We ran r2SCAN with spin–orbit coupling on KMnVS3 (potassium manganese vanadium sulfide) (Cmcm, No. 63) and found that its orbital moments (spins along [0.05 1 −0.01], Mn) is 0.008 μB, its orbital moments (spins along [1 0 −0.27], Mn) is 0.007 μB and its orbital moments (spins along [1 0 −0.27], V) is -0.026 μB.